Simulation summary

rVV10 run on AcNaSbH (P-6m2), under uniaxial strain of +1% in the [0001] direction finished: lowest optical phonon at the zone centre (negative if imaginary) = 61.41 cm⁻¹
r²SCAN run on ZnPb2Se3 (Cc), fixed Cd2ZnSe3 cell finished: lowest optical phonon at the zone centre (negative if imaginary) = 29.66 cm⁻¹
SevenNet-l3i5 (machine-learned potential) run on Sc6O (P-31m), under uniaxial strain of -1.5% in the [0001] direction finished: lowest optical phonon at the zone centre (negative if imaginary) = 127.6 cm⁻¹
PBEsol run on YAlO3 (R-3c) finished: lowest optical phonon at the zone centre (negative if imaginary) = 12.33 cm⁻¹
PBEsol run on rubidium hydride (R3m) finished: lowest optical phonon at the zone centre (negative if imaginary) = 46.73 cm⁻¹, mean electronic relative permittivity = 2.970, long-wavelength refractive index (mean over directions) = 1.723, birefringence (extraordinary less ordinary index) = 0.022
r²SCAN run on ordered Ba0.5Ca0.5Cu2Si2 (Cmmm) finished: lowest optical phonon at the zone centre (negative if imaginary) = 68.50 cm⁻¹
r²SCAN run on GaHBr (C2/m) finished: lowest optical phonon at the zone centre (negative if imaginary) = -126.7 cm⁻¹, mean electronic relative permittivity = 3.840, long-wavelength refractive index (mean over directions) = 1.960
MACE-MPA-0 (machine-learned potential) run on ordered Hf0.5Zr0.5TaGe (I4mm), under uniaxial strain of -1% in the [110] direction finished: lowest optical phonon at the zone centre (negative if imaginary) = 85.07 cm⁻¹